Calculated properties

Q: What does dielectric-dependent range-separated hybrid r2SCAN give for a vacancy of Te beside a vacancy of Te in the same plane in free-standing monolayer 2H-MoTe2 (remark: the defect holds the carrier little better than the perfect sheet does; such values missed their lab check)?
A: The double acceptor level (2-/-) above Ev is 1.69 eV, the double acceptor level (2-/-) below Ec is 0.21 eV and the charge-state transition energy E(-1/-2) on the absolute vacuum scale is -3.71 eV.

Task: estimate the HSE result for Ge on N's site in wurtzite GaN (space group P63mc) (net spin 3 μB at charge +2 and 2 μB at charge +1, in a metastable form at charge +1).
Answer: double donor level (+/2+) above Ev 0.87 eV and double donor level (+/2+) below Ec 2.35 eV

Task: estimate the DD-r2SCAN result for F on O's site next to N on O's site in θ-Al2O3 (space group C2/m) (in its lowest form at each charge) (remark: its two charges lie on unlike sites or axes; not checked against measurements).
Answer: donor level (0/+) above Ev 3.14 eV, pressure coefficient of ε(+1/0) − EV 1 meV/GPa and pressure coefficient of EC − ε(+1/0) 44 meV/GPa

Task: estimate the r²SCAN result for the N dopant at the O site of amorphous In-Zn-O with cation ratio In:Zn = 5:1 (at an O site originally bonded to Zn at 2.04 Å, In at 2.27 Å, In at 2.32 Å, In at 2.43 Å, In at 2.53 Å) (remark: a learned potential made the glass; not checked against measurements, and a related check on crystals missed; one site in one model).
Answer: transition level (-/+) above Ev 0.70 eV

Q: What does rev-vdW-DF2 give for O monovacancy in a free-standing BiOCl monolayer (remark: one charge is never the lowest in HSE06 (negative U); such values missed their lab check)?
A: The double donor level (+/2+) above Ev is 1.96 eV, the double donor level (+/2+) below Ec is 0.79 eV, the charge-state transition energy E(+2/+1) on the absolute vacuum scale is -5.70 eV, the donor level (0/+) above Ev is 1.71 eV, the donor level (0/+) below Ec is 1.04 eV and the charge-state transition energy E(+1/0) on the absolute vacuum scale is -5.95 eV.

Q: What does DD-r2SCAN give for a defect pair of a Mg substitutional on Si and a C-site vacancy in 4H-SiC (space group P63mc, No. 186) (on the hexagonal site of C and the quasi-cubic site of Si, net spin 1 μB at charge -1 and 0 μB at charge -2, in a metastable form at charge -1)?
A: The double acceptor level (2-/-) above Ev is 3.06 eV and the double acceptor level (2-/-) below Ec is 0.45 eV.

Task: estimate the r²SCAN result for a defect pair of an Al substitutional on Si and O at an interstitial site in β-Si3N4 (in its lowest form at each charge) (remark: not checked against measurements).
Answer: acceptor level (-/0) above Ev 0.26 eV, pressure coefficient of ε(0/-1) − EV -2 meV/GPa and pressure coefficient of EC − ε(0/-1) 16 meV/GPa

Task: estimate the dielectric-dependent range-separated hybrid r2SCAN result for Ge on Sn's site in free-standing monolayer 1T-SnS2 (remark: one charge is never the lowest in HSE06 (negative U); such values missed their lab check).
Answer: double donor level (+/2+) above Ev 1.23 eV, double donor level (+/2+) below Ec 2.35 eV and charge-state transition energy E(+2/+1) on the absolute vacuum scale -6.79 eV

Task: estimate the DD-RSH-CAM result for Ti at an interstitial site in ceria (CeO2) (space group Fm-3m, No. 225) (remark: a lower state may be missing; less sure for a partly filled d or f shell; r2SCAN misplaces the host's 4f levels; this method missed its lab check).
Answer: transition level (2+/4+) above Ev 3.02 eV and transition level (2+/4+) below Ec 2.11 eV

Task: estimate the HSE06 + a hydrogenic model with r2SCAN's band mass result for Au at an interstitial site in bixbyite In2O3 (remark: a lower state may be missing; spin-orbit coupling matters here, and is left out; less sure for a partly filled d or f shell; the host's gap may be too narrow; this method missed its lab check).
Answer: donor level (0/+) above Ev 2.58 eV and donor level (0/+) below Ec 0.03 eV

Q: What does DD-RSH-CAM give for a B substitutional on Mg in sellaite (MgF2) (remark: the host's gap may be too wide; this method missed its lab check)?
A: The donor level (0/+) above Ev is 11.27 eV, the donor level (0/+) below Ec is 2.94 eV, the acceptor level (-/0) above Ev is 11.65 eV and the acceptor level (-/0) below Ec is 2.56 eV.

Q: What does DD-r2SCAN give for a W substitutional on Hf in monoclinic HfO2 (net spin 1 μB at charge +1 and 2 μB at charge 0)?
A: The donor level (0/+) above Ev is 3.77 eV and the donor level (0/+) below Ec is 2.81 eV.

Task: estimate the HSE result for Rh on W's site in 2H-WSe2 (space group P63/mmc) (remark: less sure for a partly filled d or f shell).
Answer: donor level (0/+) above Ev 0.49 eV, donor level (0/+) below Ec 1.03 eV, acceptor level (-/0) above Ev 0.78 eV and acceptor level (-/0) below Ec 0.73 eV

Task: estimate the rev-vdW-DF2 result for Bi on Se's site in free-standing monolayer InSe (remark: such values missed their lab check).
Answer: donor level (0/+) above Ev 0.01 eV, donor level (0/+) below Ec 1.46 eV, charge-state transition energy E(+1/0) on the absolute vacuum scale -6.15 eV, acceptor level (-/0) above Ev 0.66 eV, acceptor level (-/0) below Ec 0.80 eV and charge-state transition energy E(0/-1) on the absolute vacuum scale -5.50 eV

Q: What does r2SCAN with HSE06 band edges give for a B substitutional on Hf in monoclinic HfZrO4 (space group P21, No. 4) (an ordered alloy) (remark: the host's gap may be too narrow; the carriers probably lie mostly on the host's atoms; this method missed its lab check)?
A: The transition level (-/+) above Ev is 1.16 eV and the transition level (-/+) below Ec is 4.55 eV.

Task: estimate the r2SCAN+rVV10 result for vanadium on W's site in free-standing monolayer WS2 (2H) under 4% biaxial tension (remark: such values missed their lab check).
Answer: acceptor level (-/0) above Ev 0.53 eV, acceptor level (-/0) below Ec 0.49 eV and charge-state transition energy E(0/-1) on the absolute vacuum scale -5.16 eV

Task: estimate the r²SCAN result for Al on C's site next to a vacancy of C in C (space group Fd-3m) (in its lowest form at each charge).
Answer: double acceptor level (2-/-) above Ev 2.44 eV, pressure coefficient of ε(-1/-2) − EV 1 meV/GPa and pressure coefficient of EC − ε(-1/-2) 4 meV/GPa

Task: estimate the HSE result for a defect pair of a C substitutional on Si and Cu at an interstitial site in low quartz (SiO2) (in its lowest form at each charge) (remark: not checked against measurements).
Answer: double donor level (+/2+) above Ev 2.05 eV, pressure coefficient of ε(+2/+1) − EV -96 meV/GPa and pressure coefficient of EC − ε(+2/+1) 201 meV/GPa

Q: What does HSE give for 1T-ZrSe2 (monolayer, free-standing), defect: Zr adatom (remark: such values missed their lab check)?
A: The acceptor level (-/0) above Ev is 1.03 eV, the acceptor level (-/0) below Ec is 0.18 eV, the charge-state transition energy E(0/-1) on the absolute vacuum scale is -5.15 eV, the double acceptor level (2-/-) above Ev is 1.28 eV, the double acceptor level (2-/-) below Ec is -0.07 eV and the charge-state transition energy E(-1/-2) on the absolute vacuum scale is -4.90 eV.

Task: estimate the r²SCAN result for a Cd substitutional on Zr in monoclinic ZrO2 (space group P21/c, No. 14) (in its lowest form at each charge) (remark: not checked against measurements).
Answer: transition level (2-/0) above Ev 0.55 eV, pressure coefficient of ε(0/-2) − EV 3 meV/GPa and pressure coefficient of EC − ε(0/-2) -3 meV/GPa

Q: What does HSE give for Na at an interstitial site in rhombohedral Pb2ZrTiO6 (space group R3m, No. 160) (remark: a lower state may be missing; the host's gap is unsure; this method missed its lab check)?
A: The donor level (0/+) above Ev is 3.09 eV and the donor level (0/+) below Ec is 0.83 eV.

Task: estimate the G₀W₀@r2SCAN + r2SCAN relaxation energies result for a Si substitutional on O in yttrium aluminum garnet (Y3Al5O12) (remark: a charge may not be stable; the host's gap may be too narrow; not converged with the cell's size; not checked against measurements).
Answer: acceptor level (-/0) above Ev 5.94 eV and double acceptor level (2-/-) above Ev 6.00 eV

Task: estimate the dielectric-dependent range-separated hybrid r2SCAN result for interstitial S inside the layer in free-standing monolayer MoS2 (2H) under 4% biaxial tension (remark: the same atoms are lower as another defect; such values missed their lab check).
Answer: donor level (0/+) above Ev 0.47 eV, donor level (0/+) below Ec 1.29 eV, charge-state transition energy E(+1/0) on the absolute vacuum scale -5.90 eV, acceptor level (-/0) above Ev 1.81 eV, acceptor level (-/0) below Ec -0.05 eV and charge-state transition energy E(0/-1) on the absolute vacuum scale -4.55 eV

Task: estimate the r2SCAN with HSE06 band edges result for a Ta substitutional on Al in AlN (remark: spin-orbit coupling matters here, and is left out; less sure for a partly filled d or f shell; the host's gap may be too narrow).
Answer: double donor level (+/2+) above Ev 3.44 eV, double donor level (+/2+) below Ec 2.16 eV, donor level (0/+) above Ev 4.12 eV, donor level (0/+) below Ec 1.48 eV, acceptor level (-/0) above Ev 5.27 eV and acceptor level (-/0) below Ec 0.33 eV

Task: estimate the r2SCAN+rVV10 with spin–orbit coupling result for N-site C substitutional in a freestanding hexagonal BN sheet (remark: such values missed their lab check).
Answer: donor level (0/+) above Ev -0.65 eV, charge-state transition energy E(+1/0) on the absolute vacuum scale -6.69 eV, acceptor level (-/0) above Ev 2.56 eV and charge-state transition energy E(0/-1) on the absolute vacuum scale -3.49 eV

Task: estimate the HISS result for a defect pair of a substitutional C impurity and H at an interstitial site in Si (net spin 0 μB at charge +1 and 1 μB at charge 0) (remark: this method missed its lab check).
Answer: donor level (0/+) above Ev 0.35 eV and donor level (0/+) below Ec 1.08 eV

Q: What does r2SCAN+rVV10 with spin–orbit coupling give for substitutional zirconium on the chlorine sublattice of an unsupported β-ZrNCl monolayer (remark: a shallow level, mostly set by the cell's size; depends on the cell's size; such values missed their lab check)?
A: The donor level (0/+) above Ev is 1.85 eV, the donor level (0/+) below Ec is 0.34 eV and the charge-state transition energy E(+1/0) on the absolute vacuum scale is -5.10 eV.

Q: What does r2SCAN with HSE06 band edges give for a Pt substitutional on Y in bixbyite Y2O3 (on the 24d site with 6 O neighbours at a mean 2.28 Å) (remark: spin-orbit coupling matters here, and is left out; less sure for a partly filled d or f shell; the host's gap may be too narrow)?
A: The double donor level (+/2+) above Ev is 1.20 eV, the double donor level (+/2+) below Ec is 4.45 eV, the transition level (3-/-) above Ev is 3.84 eV and the transition level (3-/-) below Ec is 1.81 eV.

Q: What does HSE give for a Sb substitutional on W in monoclinic WO3 (space group P21/c, No. 14) (remark: the host's gap is unsure; not checked against measurements)?
A: The double acceptor level (2-/-) above Ev is 2.79 eV and the double acceptor level (2-/-) below Ec is 0.32 eV.

Task: estimate the dielectric-dependent range-separated hybrid r2SCAN result for Cl substitutional at the Te site of freestanding single-layer GaTe (remark: such values missed their lab check).
Answer: donor level (0/+) above Ev 1.72 eV, donor level (0/+) below Ec 1.11 eV, charge-state transition energy E(+1/0) on the absolute vacuum scale -4.37 eV, acceptor level (-/0) above Ev 2.05 eV, acceptor level (-/0) below Ec 0.78 eV and charge-state transition energy E(0/-1) on the absolute vacuum scale -4.04 eV

Experiment gives CdSe (phase not stated) a defect level below the conduction band of 1.25 eV (for Cr, 80 K, deep donor, Cr2+(d4) ionisation).
Task: estimate the r2SCAN+rVV10 with HSE06 band edges result for Cr on Cd's site in wurtzite CdSe (space group P63mc) (remark: spin-orbit coupling matters here, and is left out; less sure for a partly filled d or f shell; a charge may not be stable; this method missed its lab check).
Answer: double donor level (+/2+) above Ev 0.09 eV and double donor level (+/2+) below Ec 1.49 eV

Measurements on CdS (P63mc) find a defect level above the valence band of 1 eV (for Cu, acceptor, Cd site) and a defect level above the valence band of 1100 meV, or 1.1 eV (for Cu, acceptor).
Q: What does r2SCAN with HSE06 band edges + a polaron self-interaction correction give for a Cu substitutional on Cd in zinc-blende CdS (space group F-43m, No. 216) (remark: less sure for a partly filled d or f shell; this method missed its lab check)?
A: The acceptor level (-/0) above Ev is 1.45 eV and the acceptor level (-/0) below Ec is 0.66 eV.